Formula & Space group & Case & Method & Remark & r2SCAN O2(g) dissociative chemisorption barrier [eV] & r²SCAN transition state energy for dissociative chemisorption of O2 [eV] & Energy of dissociatively adsorbed O2 with adjacent fragments, using the r²SCAN functional [eV] \\
\hline
Pd3Pt5Au4 & P-1, no. 2 & (001) facet & DFT (r2SCAN) & on (001), next to Au & 1.33 & 1.33 & 0.92 \\